DFT results

| compound | symmetry | system | functional | remark | result |
|---|---|---|---|---|---|
| orthorhombic HfTa2C3 | Immm | neutral C monovacancy (V_C) (site 1 of 2), 30-atom cell | vdW-DF-C09 | - | density of states within about 0.4 eV of the Fermi level 0.269 states/eV per atom |
| NiCu2 | - | (111) film, about 13 Å thick, with V for the outermost Cu | DFT (PBE) | - | magnetic moment 0.35 μB per atom |
| phenacite-type Ge3N4 (0001) surface | - | 4.6 Å film | PET-OMAD-S (machine-learned potential) | - | surface energy 2.17 J/m² |
| monoclinic WGeSi | Cm | neutral W monovacancy (V_W) (next to 8 Ge and 2 Si), 36-atom cell, from the pure elements | DFT-LDA | doubtful: it includes the strain energy of another functional's geometry | formation energy 1.81 eV |
| TiSiC2 | P3m1 | (11-20) surface, 6.5 Å film | HSE06 hybrid DFT | - | calculated band gap 1.65 eV |
| alpha-LiAlO2 | - | - | DFT (PBE) | - | shear modulus (Hill average) 98.96 GPa; Young's modulus (Hill average) 240.7 GPa; elastic constant C11 393.9 GPa; elastic constant C12 86.29 GPa; elastic constant C13 26.59 GPa; elastic constant C33 251.7 GPa |
| monoclinic ZrSnS2Se2 | Pm | 2D sheet, 2 layers | PBE+D3(BJ) | - | cleavage energy 0.37 J/m² |
| MoSeS | C2/m | sheet, 2 layers | HSE06@PBE | - | ionization energy 5.38 eV |
| rhombohedral ZnSnAs2 | R3m | neutral antisite Zn on the As sublattice (Zn_As) (next to 1 Sn and 3 Zn), 28-atom cell, from the pure elements | PET-MAD-S 1.6 (machine-learned potential) | - | formation energy 1.96 eV |
| monoclinic TiWNi4 (100) surface | C2/m | 7.7 Å film | DFT (PBEsol) | - | surface energy 2.91 J/m² |
| orthorhombic Zn2CdO3 (100) surface | Cmc21 | 15.4 Å film | DFT (PBE) | - | mean distance to the nearest neighbour 2.000 Å; distance between the film's outermost nuclei 13.90 Å; shortest distance between two atoms 1.873 Å |
| monoclinic Y2AlSnSi2 (010) surface | C2/m | 8.3 Å film | DFT (PBE) | doubtful: it includes the strain energy of another functional's geometry | surface energy 0.86 J/m² |
| monoclinic ordered Ge0.4Si0.6 (001) surface | C2/m | 16.0 Å film, hydrogen-capped | PBE0@PBE | - | ionization energy 5.34 eV |
| orthorhombic Sr2Pd3AuGe4 | C222 | - | SCAN | - | density of states within about 0.4 eV of the Fermi level 0.471 states/eV per atom |
| tetragonal ordered Sc0.75Al0.25N | I4/mmm | substitutional Pb on the Al site (Pb_Al), 1 in 4 | r2SCAN meta-GGA | - | lattice constant a 4.478 Å; lattice constant c 8.942 Å; mean distance from the doped site to its 6 nearest neighbours 2.395 Å; change in volume per atom 4.053 % |
| rhombohedral SnZnSe2 | R3m | 2D sheet, 1 layer | PBE+D3(BJ) | doubtful | ionization energy 6.15 eV |
| orthorhombic CoFe (100) surface | Cmmm | 8.3 Å film | LDA (VWN) | doubtful: it includes the strain energy of another functional's geometry | surface energy 3.15 J/m² |
| zinc blende ZnS (110) surface | - | 7.6 Å film | DFT (PBEsol) | - | surface energy 0.52 J/m² |
| rhombohedral ordered Na0.5Li0.5Ta0.5Nb0.5O3 | R3 | neutral O monovacancy (V_O) (3-fold site), 40-atom cell | DFT (PBEsol) | - | mean outward shift of the defect site's first shell of neighbours 0.082 Å; largest shift of a host atom 0.200 Å |
| CoCrS2Br2 | Pmm2 | sheet, 1 layer | rVV10 | - | largest spin moment on one atom 2.571 μB |
| monoclinic LuTaO4 (010) surface | Pc | 10.1 Å film | revPBE | - | calculated band gap 3.80 eV |
| monoclinic ordered Si0.5Ge2.5N4 | Pm | neutral antisite Si on the Ge sublattice (Si_Ge) (site 2 of 5), 28-atom cell, from the pure elements | MACE-MPA-0 (machine-learned potential) | - | formation energy -2.29 eV |
| orthorhombic Ba2ZnBiSb | Ima2 | - | DFT (PBE) | - | energy of mixing from Ba2ZnBi2 and Ba2ZnSb2 in the Ibam structure 2.097 meV/atom |
| trigonal ordered In0.5Ga0.5Sb | P3m1 | - | DFT (PBEsol) | doubtful | elastic constant C44 19.37 GPa; Poisson's ratio (Hill average) 0.278; Vickers hardness (empirical estimate) 3.622 GPa; longitudinal speed of sound in a polycrystal 3.721 km/s; transverse speed of sound in a polycrystal 2.065 km/s; elastic Debye temperature 216.6 K |
| rhombohedral LiHgP | R3m | substitutional Se on the P site (Se_P), under +3% of biaxial strain in the (111) plane, 12.5% Se | DFT (PBE) | - | lattice constant a 4.486 Å; lattice constant c 10.69 Å; mean distance from the doped site to its 8 nearest neighbours 2.850 Å; change in volume per atom 1.603 % |
| rhombohedral BN | - | 2D sheet, 1 layer | non-SCC DFTB+LJ (tight binding) | - | electron effective mass 0.53 electron masses |
| orthorhombic ordered Ga0.5Al0.5P0.5Sb0.5 | I212121 | - | DFT (PBE) | - | lattice constant a 5.851 Å; lattice constant b 5.851 Å; lattice constant c 11.77 Å |
| monoclinic LuVAs2Cl2 | Pm | 2D sheet, 2 layers | vdW-DF-C09 | doubtful | ionization energy 5.51 eV |
| rhombohedral Li2NbAsO6 | R3 | - | DFT (PBEsol) | - | lattice constant a 5.050 Å; lattice constant c 13.97 Å |
| InSb3Se3Te3 | P1 | - | DFT-LDA | - | calculated gap between filled and empty levels 0.000 eV |
| IrCuAl4 | I422 | (100) surface, 12.1 Å film | r2SCAN meta-GGA | - | density of states within about 0.2 eV of the Fermi level 0.367 states/eV per atom |
| tetragonal CrRuCuIn (110) surface | P4mm | 4.5 Å film | DFT (PBEsol) | not the ground state; doubtful: the cells may differ in a second way, such as a distortion that only some of them made, so their differences needn't come from the stated change | surface energy 1.33 J/m² |